[DFT-PBE] HfSSe, two-dimensional crystal: average in-plane Young's modulus Y2D = 72.25 N/m
[rSCAN] CdI2, sheet: average in-plane Young's modulus Y2D = 24.31 N/m
[DFT-PBE] ZrS2, two-dimensional crystal: average in-plane Young's modulus Y2D = 73.13 N/m
[DFT-PBEsol] Sn2SSe, sheet: average in-plane Young's modulus Y2D = 37.50 N/m
[PET-MAD-S 1.6 (machine-learned potential)] GeSe, two-dimensional crystal (remark: doubtful: it relaxed to a cell whose proportions differ from the given one's by over 8%): average in-plane Young's modulus Y2D = 24.99 N/m
[DFT-r2SCAN] W2SSe3, two-dimensional crystal: average in-plane Young's modulus Y2D = 129.4 N/m
[Stillinger-Weber (force field)] Mo2S3Se, sheet: average in-plane Young's modulus Y2D = 96.74 N/m
[r²SCAN+SOC] InGaS2, two-dimensional crystal: average in-plane Young's modulus Y2D = 70.69 N/m
[rSCAN] CdBr2, two-dimensional crystal: average in-plane Young's modulus Y2D = 26.56 N/m
[PET-MAD-S 1.6 (machine-learned potential)] NbSe2, two-dimensional crystal: average in-plane Young's modulus Y2D = 54.23 N/m
[PBE+D3] Al2SeS, two-dimensional crystal: average in-plane Young's modulus Y2D = 76.57 N/m
[PET-MAD-S 1.6 (machine-learned potential)] GeIn2Te4, two-dimensional crystal: average in-plane Young's modulus Y2D = 51.87 N/m